With PBEsol, we obtain for ordered In$_{0.5}$Al$_{0.5}$Se (I$\bar{4}$2d, tetragonal) a ΔH$_f$ of -0.56 eV per atom.

Calculations on Pt$_3$AgCd$_2$ (P4/mmm, tetragonal) with r2SCAN yield a ΔH$_f$ of -0.24 eV per atom.

Calculations on PbCdSe$_2$ (P3m1, trigonal) with LDA (remark: doubtful: it includes the strain energy of another functional's geometry) yield a ΔH$_f$ of -0.41 eV per atom.

Calculations on CaBiSeS (R3m, rhombohedral) with PBEsol yield a ΔH$_f$ of -0.97 eV per atom.

With PET-OMat-S (machine-learned potential), we obtain for Sc$_2$MnPt$_9$ (I4/mmm, tetragonal) (remark: not the ground state) a ΔH$_f$ of -0.80 eV per atom.

Calculations on BaAg$_2$InSe$_4$ (I$\bar{4}$2m, tetragonal) with LDA yield a ΔH$_f$ of -0.71 eV per atom.

Calculations on Co$_3$Pd$_2$Fe$_3$ (P3m1, trigonal) with MACE-MPA-0 (machine-learned potential) yield a ΔH$_f$ of 0.08 eV per atom.

Calculations on Re2VS4Te2 (P3m1) with rev-vdW-DF2 yield a ΔH$_f$ of -0.31 eV per atom.

Calculations on Nb$_2$Ag (Fmmm, orthorhombic) with r2SCAN+rVV10 yield a ΔH$_f$ of 0.09 eV per atom.

Calculations on MgScHf (I4mm, tetragonal) with PBEsol yield a ΔH$_f$ of -0.01 eV per atom.

With PBEsol+D3(BJ), we obtain for SnSSe (Pccm, orthorhombic) a ΔH$_f$ of -0.28 eV per atom.

With AM05, we obtain for Cu2AlGaO4 (P-6m2) a ΔH$_f$ of -1.75 eV per atom.